NaFeO2 (P2/c) by DFT-PBEsol => ρ 4.443 g/cm³, mean distance to the closest neighbouring atom 2.031 Å, a 2.963 Å, b 6.469 Å, c-axis lattice parameter 5.200 Å, angle between the a and c axes of the conventional cell 123.8 deg [expt.: NaFeO2 (phase not stated): density = 4.05 g/cm³]
Ba3N2 (C2/m) by DFT-r2SCAN => ρ 5.078 g/cm³, mean distance to the closest neighbouring atom 2.627 Å, a 17.61 Å, b 4.016 Å, c-axis lattice parameter 12.80 Å, angle between the a and c axes of the conventional cell 107.5 deg [expt.: Ba3N2 (phase not stated): density = 4.783 g/cm³ (298 K)]
MnFe5CoGe (Cm) by DFT-PBEsol => ρ 8.691 g/cm³, mean distance to the closest neighbouring atom 2.404 Å
NiGe (Pm-3m) by DFT-PBEsol => ρ 8.670 g/cm³, mean distance to the closest neighbouring atom 2.537 Å, a 2.930 Å, ⟨dNN⟩ (Ge site, 12-fold coordination) 2.668 Å
AuGaSe2 (R-3m) by DFT-r2SCAN => ρ 7.438 g/cm³, mean distance to the closest neighbouring atom 2.452 Å, a 3.810 Å, c-axis lattice parameter 22.62 Å, ⟨dNN⟩ (Ga site, 6-fold coordination) 2.588 Å
Zn4Ag3 (I4/mmm) by DFT-r2SCAN => ρ 9.054 g/cm³, mean distance to the closest neighbouring atom 2.700 Å, a 3.059 Å, c-axis lattice parameter 22.94 Å, mean first-shell distance at the Zn site 2.796 Å
Nb6GaPb (Pm-3) by DFT-r2SCAN => ρ 9.535 g/cm³, mean distance to the closest neighbouring atom 2.630 Å, a 5.257 Å, ⟨dNN⟩ (Pb site, 12-fold coordination) 2.962 Å
Fe6NO (R-3) by DFT-PBEsol => ρ 7.760 g/cm³, mean distance to the closest neighbouring atom 1.865 Å, a 4.625 Å, c-axis lattice parameter 12.65 Å, ⟨dNN⟩ (Fe site, 2-fold coordination) 1.889 Å
Ti15Cd6Bi2As (Fmmm) by DFT-r2SCAN => ρ 7.235 g/cm³, mean distance to the closest neighbouring atom 2.816 Å, a 5.766 Å, b 17.28 Å, c-axis lattice parameter 17.38 Å, ⟨dNN⟩ (Cd site, 12-fold coordination) 2.997 Å
PbCd4Se5 (Imm2) by DFT-HSE06 => ρ 5.642 g/cm³, mean distance to the closest neighbouring atom 2.688 Å, a 4.381 Å, b 22.65 Å, c-axis lattice parameter 6.239 Å, ⟨dNN⟩ (Se site, 4-fold coordination) 2.726 Å
SnGaSiN3 (Cc) by DFT-r2SCAN => ρ 5.599 g/cm³, mean distance to the closest neighbouring atom 1.869 Å, a 10.03 Å, b 5.970 Å, c-axis lattice parameter 5.129 Å, angle between the a and c axes of the conventional cell 92.38 deg
Hf3Si2N (P-3m1) by DFT-PBEsol => ρ 10.58 g/cm³, mean distance to the closest neighbouring atom 2.458 Å, a 3.340 Å, ⟨dNN⟩ (Si site, 6-fold coordination) 2.679 Å